DFT results

amorphous In-Ga-Zn oxide (In:Ga:Zn = 1:2:1), Zn atom (neighbours O at 1.93, 1.98, 2.02 and 2.04 Å; nearest metal Ga at 2.82 Å; 3.84 Å from the defect) at an O vacancy (charge +1; the missing O was bonded to 1 In and 2 Ga; nearest metals Ga at 1.6 Å, Ga at 2.8 Å, In at 2.8 Å, In at 2.9 Å and Zn at 3.2 Å)
functional: HSE06 on r2SCAN geometries
remark: a learned potential made the glass; this form is never the stable one in HSE06
spin-up minus spin-down s-electron count in the atomic PAW sphere: 0.003 electrons
on-site p spin magnetisation within the PAW radius: 0.000 electrons
atomic d spin population ρ<sub>d</sub> within the PAW radius: 0.002 electrons

complex of one oxygen vacancy and 2 fluorine atoms near the a-HfO<sub>2</sub>/a-InGa<sub>3</sub>Zn<sub>2</sub>O<sub>8</sub> interface, a-InGa<sub>3</sub>Zn<sub>2</sub>O<sub>8</sub> side of interface 1, d = 6.3 Å
functional: HISS
remark: one site in one model; not checked against measurements
total detachment energy of 2 F to free atoms at unchanged charge state 0: 8.86 eV
E<sub>b</sub> relative to 2 free F atoms (positive if bound), E<sub>F</sub> at the CBM of a-InGa<sub>3</sub>Zn<sub>2</sub>O<sub>8</sub>: 8.86 eV

the reaction Al(Me-amd)(C2H5)2* → Al(C2H5)2* + Me-amd* on Al/Co-terminated CoAl(110), Me-amd: N,N'-dimethylacetamidinate
functional: rev-vdW-DF2
remark: this method puts whole depositions too far uphill
surface reaction energy ΔE, each adsorbate in its own cell: -0.21 eV

centrosymmetric orthorhombic HfO<sub>2</sub> (Pbcn), at zero stress
functional: RPA@r2SCAN on r2SCAN+rVV10 geometries
remark: not checked against measurements
relative energy with respect to the ferroelectric Pca2_1 phase: 63.9 meV per formula unit

α-cristobalite SiO2(101) with 4.9 single silanols per nm², N atom (in C7H11HfN; bonded to 2 C and Hf; accepting an H bond from O) of the adsorbed product of the step O-Hf(C5H5)(NMe2)2* + H → O-Hf(C5H5)(NMe2)* + HNMe2 (earlier: HfCp(NMe2)3 binds at O-H and loses NMe2 as HNMe2), coverage 0.61 per nm²
functional: r2SCAN ΔSCF on r2SCAN+rVV10 geometries
remark: its lab check passed, but had no case like this; the product may have lower forms
N 1s core-level binding energy (CLBE, from the surface's pre-adsorption vacuum level, aligned to one measured peak): 402.94 eV

a free-standing (001) film of 6 cation layers cut from polar orthorhombic (Pca21) Hf0.5Zr0.5O2, polar axis c, Hf and Zr in alternate planes, 1×2 cell, with 1 × (O²⁻ added on the positive face and O²⁻ taken off on the negative face) per 53 Å² cell
functional: HSE06 on r2SCAN+rVV10 geometries
remark: not checked against measurements; it may have no barrier to the lower form; only metastable; the k-mesh can miss a band edge
E<sub>ea</sub> relative to the bulk conduction-band edge (positively polarised face): 2.55 eV
electron affinity of the P− face measured from the bulk E<sub>C</sub>: 3.16 eV

SiCl<sub>3</sub>N(CH<sub>3</sub>)<sub>2</sub>(ads) → N(CH<sub>3</sub>)<sub>2</sub>(ads) + SiCl<sub>3</sub>(ads) on C54-phase TiSi<sub>2</sub>(111) with Si termination
functional: r2SCAN+rVV10//rev-vdW-DF2
remark: not checked against measurements
surface reaction energy ΔE, each adsorbate in its own cell: -0.44 eV

bare Ru(0001), reaction [C4H10O3P]* + HfI4 → I* + [C4H10O3P]HfI3* at a full inhibitor layer of butylphosphonic acid (bound by BuPO3H2 → PC4H10O3* + ½ H2; 5.7 per nm²), less one molecule per cell,, 1.57 nm² cell
functional: optB88-vdW//r2SCAN+rVV10
remark: not checked against measurements; a chelated product may be lower; the reference layer relaxed to a lower form
ΔE<sub>rxn</sub> (separated reactants → adsorbed products): -1.79 eV

4H-SiC, boron–hydrogen complex (B<sub>Si</sub>–H<sub>i</sub>), energetically preferred configuration in each charge state
functional: r2SCAN
remark: not checked against measurements
lowest eigenvalue of the elastic dipole tensor in charge state 0 (positive for lattice expansion): -8.0 eV
second-largest principal component of the elastic dipole tensor for charge state 0 (positive if the defect expands the lattice): -8.0 eV
largest principal value of the elastic dipole tensor in charge state 0 (positive for lattice expansion): 10.0 eV

ScIrGe (Pnma, #62), r²SCAN geometry, b < a < c setting
functional: r2SCAN
specific Sharvin conductance, (111) plane: 0.166 ×10¹⁵ S/m²

Mo (Im-3m, #229), ledge along [01-1] characteristic of vicinal planes tilted towards (111) from the (211) face, unreconstructed, monatomic step, from vicinal (433), terrace width 6.3 Å
functional: r2SCAN+rVV10 on rescaled PBEsol geometries
remark: such dipoles came out smaller than the few measured ones
electric dipole moment of one repeat length of step (positive for work function change ΔΦ < 0): 0.123 D

iPr-dad adsorbed on Co/Si-terminated CoSi2(110), iPr-dad: 1,4-diisopropyl-1,4-diazabutadiene
functional: rev-vdW-DF2
ΔZPE of adsorption: 0.06 eV
net QTAIM charge on the adsorbate: -1.40 e
Δφ on adsorption at 1.62 nm² per adsorbate: -0.94 eV
upper end of the adsorbate's harmonic vibrational spectrum: 3047 cm⁻¹

single Pb atom on freestanding pristine hexagonal bilayer SiO<sub>2</sub>
functional: rev-vdW-DF2 on r2SCAN+rVV10 geometries
remark: the same calculation in r2SCAN+rVV10 missed its lab check
binding strength at the deepest site, measured from the isolated atom (positive if bound): 0.25 eV
saddle-point energy for passing through, measured from the free-atom limit: 1.71 eV

reactant complex of the gas-phase oxidative addition MoCp(CO)(NO) + SiH2Cl2 → MoH(SiHCl2)Cp(CO)(NO), singlet state
functional: r2SCAN-D4//ωB97X-D3(BJ) (ωB97X-V for some structures)
remark: not checked against measurements
H(298 K) − ΣH(free reactants, 298 K): -88.2 kJ/mol

electron-induced dipolar dissociation of gaseous Ru(O<sub>2</sub>CH)<sub>2</sub> into Ru(O<sub>2</sub>CH)⁺ and O<sub>2</sub>CH⁻
functional: B2GP-PLYP-D3(BJ)//ωB97X-D3(BJ)
remark: not checked against measurements
0 K thermochemical limit for the reaction: 8.84 eV

I/Al(110) with 2.2 I atoms nm⁻² adsorbed on the originally clean surface, A = 0.90 nm² per surface cell
functional: r2SCAN+rVV10
initial-state mean Bader charge of the surface aluminum atoms that go on to bond 1 added I: -0.07 e
avg. Bader partial charge, surface Al carrying 1 added I, after modification: 0.26 e
d<sub>bb</sub>(Al–Al), mean over intact back bonds, before modification, surface Al bonded to 1 added I: 2.789 angstrom
mean bond distance from surface Al carrying 1 added I to its back-bonded Al neighbors, intact bonds, after modification: 2.804 angstrom

gaseous Sn(NHMe)4, name: tetrakis(methylamido)tin
functional: ωB97M-V//ωB97X-D3(BJ)
remark: not checked against measurements
IE_v: 8.26 eV
adiabatic ionization energy (AIE): 7.54 eV
electron affinity (adiabatic): 0.12 eV
anion vertical electron detachment energy (VEDE): 1.52 eV

a-Si<sub>3</sub>N<sub>4</sub> with an areal density of 4.3 per nm² for NH<sub>2</sub> and 4.3 per nm² for NH, reaction N-H* + APTES → N-Si(OEt)2(C3H8N)* + EtOH (APTES = (3-aminopropyl)triethoxysilane), slab cell with a surface area of 1.16 nm²
functional: optB88-vdW//r2SCAN+rVV10
remark: not checked against measurements; its edge-sharing tetrahedra may be unusually reactive; one patch of a glass that a learned potential made; the slab has a lower form
ΔE<sub>rxn</sub> (separated reactants → adsorbed products): -0.78 eV
ΔE, separated reactants → separated products: -0.03 eV
reaction energy including product desorption, relative to the separated reactants, with the surface annealed: -0.31 eV
by-product desorption energy: 0.75 eV

the gas-phase dissociative ionization e⁻ + NiClBr → NiBr⁺ + Cl + 2 e⁻
functional: B2GP-PLYP-D3(BJ)//ωB97X-D3(BJ)
remark: not checked against measurements; a ground state's spin is unsure
0 K thermochemical limit for the reaction: 12.73 eV

adsorbed SiH<sub>2</sub>OC(CF<sub>3</sub>)(CHC(CF<sub>3</sub>)(O)) on Rh(211)
functional: rev-vdW-DF2
remark: this method missed its lab check; some starts fell apart, so it may be short-lived
formation energy relative to H<sub>2</sub>O(g), CH<sub>4</sub>(g), SiH<sub>4</sub>(g), HF(g) and H<sub>2</sub>(g): 6.18 eV

pristine copper (111) substrate, O atom (in CO; bonded to C) of the adsorbed product of the step Mo(CO)6 → Mo(CO)5* + CO*, areal coverage of 1.14 per square nanometer
functional: r2SCAN ΔSCF on r2SCAN+rVV10 geometries
remark: not checked against measurements; the product may have lower forms
shift in oxygen 1s binding energy, referred to the vacuum level by adding the adsorbate-free surface's work function, from that of oxygen bonded to carbon in molybdenum hexacarbonyl vapor: -3.59 eV
initial-state part of the O 1s shift (relative to O bonded to C in gaseous hexacarbonylmolybdenum, after adding the adsorbate-free surface's work function): -0.39 eV
final-state (screening) part of the O 1s shift (relative to O bonded to C in gaseous hexacarbonylmolybdenum, after adding the adsorbate-free surface's work function): -3.20 eV

WSi<sub>2</sub> (I4/mmm, #139), freestanding 2.97-nm-thick (101)-oriented thin film, [010] transport at 300 K, 30 atomic layers, two Si-terminated surfaces with an as-cut outer Si–W interlayer distance of 0.99 Å
functional: RPBE on rescaled r2SCAN geometries
remark: not checked against measurements
ballistic conductance per width G/W at -0.2 eV relative to the Fermi level: 14.9 G₀/nm
ballistic conductance per width G/W at -0.1 eV relative to the Fermi level: 12.2 G₀/nm
ballistic conductance per width G/W at +0.1 eV relative to the Fermi level: 8.82 G₀/nm
ballistic conductance per width G/W at +0.2 eV relative to the Fermi level: 7.51 G₀/nm

β-Ga<sub>2</sub>O<sub>3</sub>, manganese at the gallium position (Mn<sub>Ga</sub>), charge +1, spin 3/2, on the Ga site with 6 O at a mean 2.00 Å, about Cs symmetry, nucleus: Mn with 6 O at 1.87 to 1.97 Å, part of the defect and with the most spin
functional: PBEsol on HSE06 geometries
remark: transition-metal guests' couplings missed their lab check; the orbital term is left out, and may be large
A<sub>iso</sub>(⁵⁵Mn): -117 MHz
⁵⁵Mn anisotropic hyperfine coupling b (A∥ = a + 2b): 3.95 MHz

F interstitial in amorphous In-Zn-O (In:Zn = 1:3), fluoride bridging three Zn atoms when the charge is -1, Zn–F bonds 2.04 Å, 2.09 Å and 2.26 Å long, E<sub>F</sub> at the conduction band bottom, F chemical potential taken from ½F<sub>2</sub>
functional: DD-PBE0
remark: a learned potential made the glass; not checked against measurements; one site in one model
energy required to form the defect in charge state -1: -3.34 eV

H interstitial in amorphous In-Ga-O (In:Ga = 1:1), 180-atom model no. 1
functional: HISS
remark: a learned potential made the glass; not checked against measurements
depth of the (+1/-1) level below the conduction band edge with each charge state at its most stable site and only the hydride counted at -1: -0.75 eV
(+1/-1) charge transition level below the conduction band minimum, between the most stable site of each charge state: -0.55 eV

the Si adatom on Si-terminated fluorite NiSi2(311), ideal cut, lowest-energy termination
functional: r2SCAN
remark: this method missed its lab check on pure metals' adatoms; a lower path may exist; this ideal face wouldn't be stable in equilibrium
activation energy for migration along [0-11]: 1.03 eV
migration barrier across [0-11]: 1.19 eV

InGaZnO<sub>4</sub> with an amorphous structure, H atom (of a hydroxyl; nearest O at 0.999 and 1.59 Å; its O has In at 2.05 Å (which has 5 O), In at 2.15 Å (6 O)) at an O vacancy holding two H (charge +2; as one H on metal and a hydroxyl; the missing O was bonded to 3 In and 1 Zn; nearest metals Zn at 1.7 Å, In at 2.2 Å, In at 2.3 Å, In at 2.5 Å and Zn at 3.0 Å)
functional: r2SCAN
remark: such values missed their lab check, which had only other elements; a learned potential made the glass
²H quadrupole coupling C_Q (eQV_zz/h): 0.190 MHz
asymmetry parameter η of the electric field gradient tensor: 0.13

anatase TiO<sub>2</sub> co-doped with 2 In and 2 Sb on Ti sites per 8 formula units, most stable arrangement identified, P2221 cell fully relaxed at 0 GPa, ideal anatase axis convention with a ≤ b
functional: PBEsol
remark: the same calculation in r2SCAN+rVV10 missed its lab check
frequency of the soft mode polarized along a: 228 cm⁻¹
polar soft-mode frequency ω<sub>SM</sub> along b: 228 cm⁻¹
soft-mode wavenumber along c: 323 cm⁻¹
relative contribution of the soft mode to the lattice dielectric constant along a: 0.16
proportion of the ionic dielectric response along b arising from the soft phonon: 0.16
fractional soft-mode contribution to ε<sub>ion</sub> along c: 0.16

dangling bond of a carbon antisite (top-layer silicon site, bonded to three carbon atoms) near the polar-face 4H-SiC–SiO<sub>2</sub> interface of model 4, 0.9 Å into the 4H-SiC from interface 1, the Si face, (0001), of 4H-SiC against SiO2, total charge 0, reaction: C-H + H′2 → C-H′ + HH′
functional: r2SCAN+rVV10 + transition-state theory with a kT/h prefactor
remark: one path at one site in one model; the same calculation in HSE06 missed its lab check
log10 of the zero-point-energy-corrected forward reaction frequency in Hz (s⁻¹) at 125 °C: -38.1
log10 of the zero-point-energy-corrected forward reaction frequency in Hz (s⁻¹) at 400 °C: -17.0
log10 of the ZPE-corrected reverse rate constant in s⁻¹ at 125 °C: -38.1
log10 of the ZPE-corrected reverse rate constant in s⁻¹ at 400 °C: -17.0

otherwise clean Ge(001)-2×1, strained by −1.5% in its plane, reaction BH2* → BH* + H* (decomposition of an adsorbed fragment; the group's H moves to a surface Ge atom that is three or more bonds from its site, and its B atom bonds to a surface Ge atom that is two bonds from its site) at the two atoms of one dimer (Ge-BH2 and Ge-H), 2.48 nm² cell
functional: r2SCAN+rVV10
remark: not checked against measurements; a state with two lone dangling bonds may have a lower, spin-polarized form; the surface rearranged as it relaxed
reaction energy, E(products) − E(reactants): 0.46 eV

NaCl-type AlN with 8.33% Zn and 4.17% Ta substitution on the cation sublattice, relaxed lattice parameters and positions (zero stress), one Al<sub>42</sub>Zn<sub>4</sub>Ta<sub>2</sub>N<sub>48</sub> SQS, no configurational averaging
functional: r2SCAN+rVV10
CN_eff(N): 5.9
average length of bonds to N: 2.036 angstrom

thiophene adsorbed on bare TiN(100), coverage 0.86 per nm², intact
functional: r2SCAN+rVV10
minimum C-Ti distance between adsorbate C and surface Ti: 2.27 angstrom
minimum S-Ti distance between adsorbate S and surface Ti: 2.57 angstrom
maximum adsorption-induced S–C bond length change: 0.139 angstrom
largest C-C bond length change, adsorbed minus free molecule: 0.107 angstrom
maximum adsorption-induced C–H bond length change: 0.016 angstrom